Computed values

trigonal tellurium (No. 152) was studied in GGA-PBE, where its lattice constant a equals 4.490 Å, its lattice constant c equals 5.949 Å and its density equals 6.121 g/cm³. Experimentally, Te (P3121) has a = 4.457, c = 5.927 Å (A8 (Se type), hexagonal, 298 K) and a density of 6.2 g/cm³ (trigonal, 298 K).
Within LDA, Si2GeSn (No. 115) is found to have a lattice constant a of 4.047 Å, a lattice constant c of 5.749 Å, a density of 4.364 g/cm³, a mean distance to the nearest neighbour of 2.453 Å, a shortest distance from Sn to its first shell of neighbours of 2.546 Å and a longest distance from Sn to its first shell of neighbours of 2.546 Å.
Na2AlBC2 (No. 187) (2 GPa) was studied in GGA-PBEsol, where its lattice constant a equals 3.147 Å, its lattice constant c equals 8.505 Å, its density equals 2.453 g/cm³, its mean distance to the nearest neighbour equals 2.113 Å, its shortest distance from C to its first shell of neighbours equals 1.817 Å and its longest distance from C to its first shell of neighbours equals 1.817 Å.
Ba2TiSnO6 (P4/mmm) (at 12 GPa) was studied in GGA-PBE, where its lattice constant a equals 4.012 Å, its lattice constant c equals 7.989 Å, its density equals 6.938 g/cm³, its mean distance to the nearest neighbour equals 2.138 Å, its shortest distance from Sn to its first shell of neighbours equals 2.006 Å and its longest distance from Sn to its first shell of neighbours equals 2.070 Å.